Task: estimate the PBEsol result for Os<sub>2</sub>Ca<sub>2</sub>Ge<sub>2</sub>C in #12.
Answer: enthalpy of formation -0.4 eV atom⁻¹

Q: What does PBEsol give for AuNbTa in #129?
A: The mean atomic volume is 17 Å^3/atom.

Q: What does PBEsol+D3(BJ) give for TlRbCs<sub>2</sub>Cl<sub>4</sub> in #139 (ε_[001] = -2%, uniaxial)?
A: The mean atomic volume is 35 Å^3/atom.

Task: estimate the PBEsol result for ZrNb3O6 in R-3.
Answer: elastic stiffness c33 220.1 GPa, elastic stiffness c44 81.59 GPa, Voigt-Reuss-Hill Poisson ratio ν<sub>VRH</sub> 0.308, longitudinal sound velocity v<sub>l</sub> (polycrystalline) 6.360 km/s, polycrystalline transverse sound velocity 3.349 km/s and elastic-constant Debye temperature T<sub>D</sub> 464.7 K

Q: What does PBEsol give for CuScSe2 in P3m1 (remark: doubtful: it relaxed to a cell whose proportions differ from the given one's by over 8%; without LO-TO splitting)?
A: The maximum zone-center phonon frequency (no LO-TO splitting) is 302 1/cm.

Task: estimate the OFR2 result for Sc4TiO4 in I4/m (remark: doubtful: it includes the strain energy of another functional's geometry).
Answer: enthalpy of formation -2.6 eV atom⁻¹

Task: estimate the r2SCAN result for ordered Cd<sub>0.25</sub>Hg<sub>0.75</sub>Te<sub>0.25</sub>Se<sub>0.75</sub> in #8.
Answer: theoretical electronic band gap 0.0 eV

Q: What does LDA give for NiPtTe10 in C2/m?
A: The mean atomic volume is 27 Å^3/atom.

Q: What does r2SCAN give for LaPd2Sn2 in C2/m?
A: The mean atomic volume is 23 Å^3/atom.

Q: What does rVV10 give for AlGa<sub>2</sub>B<sub>2</sub>N<sub>5</sub> in #44?
A: The polycrystalline transverse sound velocity is 5.502 km/s and the elastic-constant Debye temperature T<sub>D</sub> is 869.5 K.

Q: What does r2SCAN give for AlPd<sub>2</sub>Nb in #123 (at 2 GPa)?
A: The DOS within ~0.2 eV of E<sub>F</sub> is 0.563 states/eV per atom and the mean Fermi speed is 4.933 10⁵ m/s.

Q: What does SG4 give for SrCu2SiAs in I4mm?
A: The mean atomic volume is 17 Å^3/atom.

Task: estimate the HISS result for Au<sub>5</sub>Ni in #65.
Answer: theoretical electronic band gap 0.0 eV

Task: estimate the PBEsol result for ordered Sc<sub>0.5</sub>Ga<sub>0.25</sub>Al<sub>0.25</sub>N in #123.
Answer: K<sub>0</sub> 217 GPa

Task: estimate the r2SCAN+D3(BJ) result for KNaNb2O6 in Pm (-1.5% biaxial strain in the (001) plane).
Answer: theoretical smallest direct gap 3.364 eV

Task: estimate the PET-OMat-S (machine-learned potential) result for PbAg<sub>2</sub>Te<sub>3</sub> in #44.
Answer: enthalpy of formation -0.1 eV atom⁻¹